Simulation summary

HSE06 ΔSCF on r²SCAN geometries gives Ag substituting for Al in wurtzite aluminum nitride (charge -2, atom: Al with 4 N at 1.80 to 1.91 Å, 3.1 Å from the defect) (remark: such values missed their lab check, which had only other elements) an Al 2p binding energy shift with respect to the pristine bulk of -1.20 eV.

r²SCAN+rVV10 gives the etch step (*Si)2(*SiH)SiH + H2O2(g) → (*Si)2SiH(OH) + *SiH(OH) (H2O2 breaking the Si-Si dimer bond) on Si(100)-(2×1):H with one H on each dimer atom (1.18 nm² supercell) (remark: this method missed its lab check on barriers; a higher saddle may lie on the way; a lower path may exist; other bonds change too; the etchant has already bound at the start; the saddle covers only part of the step; the saddle may be that of another motion) a backward reaction barrier of 5.67 eV.

r²SCAN ΔSCF on r²SCAN+rVV10 geometries predicts that a surface O atom (bonded to H and 2 Hf, and to Hf of the adsorbate; donating an H bond to O; 2.6 Å below the adsorbate-free surface's top heavy atom) beside intact adsorbed Hf(OMe)4 on amorphous HfO2 surface at a coverage of 6.7 OH per nm² (adsorbate coverage of 0.84 per nm²) (remark: its lab check passed, but had no case like this; one small patch, and a learned potential made the glass) has an O 1s BE (vs. E_vac of the adsorbate-free surface, one-point calibration to experiment) of 535.67 eV, an O 1s chemical shift referenced to the substrate's own O 1s line of 1.33 eV, an initial-state part of BE(O 1s) − BE(substrate O 1s) of 0.81 eV and a final-state contribution to the O 1s core-level shift relative to the substrate peak of 0.52 eV.

r²SCAN+rVV10 predicts that one Cu adatom on free-standing monolayer h-BN with a four-atom hole (one N and its three neighbours) whose 6 rim atoms each carry one H (remark: not checked against measurements) has an out-of-plane migration barrier through the layer from the landing site of 0.66 eV.